Formula, Case, Theory, Remark, C_Q(¹⁷O) [MHz], Asymmetry parameter η of the electric field gradient tensor
amorphous InGaZnO4 with a low mass density of 4.75 g cm⁻³, "O atom (bonded to 2 In and 2 Zn; 3.69 Å from the defect) at an O vacancy holding one H (charge +1; as H on metal; the missing O was bonded to 2 In and 1 Ga; nearest metals Ga at 1.9 Å, In at 2.4 Å, In at 2.9 Å, Zn at 3.3 Å and Zn at 4.0 Å)", DFT-r2SCAN, such values missed their lab check; a learned potential made the glass, -2.62, 0.82